Calculated properties

Within r²SCAN, Y8Ge5Se (I-4) is found to have an Y–Ge nearest-neighbor distance of 2.87 Å and an Y–Se nearest-neighbor distance of 2.92 Å. Within r²SCAN, Sr2Ca3 (Ibam) is found to have a shortest Ca–Ca distance of 3.56 Å and a Sr–Ca nearest-neighbor distance of 3.93 Å. orthorhombic Cs2RuO4 (Pnma, No. 62) was studied in r²SCAN, where its average volume of cesium atoms by Bader partitioning equals 35.4 Å³, its average volume of ruthenium atoms by Bader partitioning equals 12.6 Å³ and its average volume of oxygen atoms by Bader partitioning equals 18.7 Å³. Within r2SCAN+U+rVV10, trigonal RbBaCrCl6 (P-31c, No. 163) is found to have a computed minimum vertical gap between the valence and conduction bands of 3.09 eV. monoclinic NiRhCu3 (Cc, No. 9) was studied in r²SCAN, where its electronic DOS at the Fermi energy equals 0.72 per eV per atom. monoclinic C13H5F5O2 (P2_1, No. 4) was studied in r2SCAN+rVV10, where its m_e* (DOS) equals 12 m_0, its N_C (300 K) equals 1.1e+21 cm⁻³, its energy of the next conduction band above the lowest one equals 0.00 eV, its m_h* equals 10 m_0, its valence band DOS mass equals 13 m_0 and its valence band effective density of states N_v at 300 K equals 1.2e+21 cm⁻³. Within r²SCAN, Cs2LiCr(CN)6 (P21/c) is found to have an average on-site plus induced spin moment μ_s per Cr of 3 μ_B. Within r2SCAN+U+rVV10, Mn2PdO6 (P-31m) is found to have an electric field gradient (EFG) V_zz at manganese nuclei of 2.12 ×10²¹ V/m², an asymmetry parameter η of the Mn EFG tensor of 0.00, a Mn quadrupolar coupling magnitude of 17.0 MHz, a highest nuclear quadrupole resonance frequency of manganese of 5.09 MHz, an electric field gradient (EFG) V_zz at oxygen nuclei of 6.23 ×10²¹ V/m² and an asymmetry parameter η of the O EFG tensor of 0.83.